Calculated properties

compound	symmetry	system	method	calculated band gap [eV]	measured
Sc2Ga4YAlN8	I-4m2	-	GGA-PBEsol	1.70	-
intermetallic TaNbW3	I4mm	(110) face, t_film = 6.8 Å	GGA-PBE	0.00	-
SbTaS4	-	atomically thin sheet	GGA-PBE	0.00	-
gallium oxide Ga2O3	R-3	-	GGA-PBEsol	2.21	Ga2O3 (monoclinic, C2/m): band gap 4.9 eV